{"compound": "Si-I", "system": "Hf interstitial defect (Hfᵢ), charge +2, spin 1, about C3v symmetry, nucleus: Si with 4 Si at 2.35 to 2.36 Å, 5.96 Å from the atom with the most spin, mean of 3 alike", "method": "PBEsol on HSE06 geometries", "remark": "the ground state is unsure; the isotropic part lacks core polarization", "Fermi-contact hyperfine coupling a for silicon-29 [MHz]": -7.67, "²⁹Si dipolar hyperfine coupling T (A∥ = a_iso + 2T) [MHz]": -0.35}